{"compound": "amorphous InGaZnO₄ generated with a cooling rate of 3 K/ps", "system": "Ga atom (bonded to 4 O; 3.71 Å from the defect) at an O vacancy holding one H (charge -1; as H on metal; the missing O was bonded to 2 In and 1 Zn; nearest metals In at 1.8 Å, In at 1.8 Å, Zn at 2.0 Å, Ga at 3.0 Å and Ga at 3.4 Å)", "method": "LAK on r2SCAN geometries", "remark": "such values missed their lab check; a learned potential made the glass; metals trap two of the electrons, and in HSE06 such forms are almost never as stable as charge +1", "⁷¹Ga quadrupole coupling constant (C_Q) [MHz]": 16.5}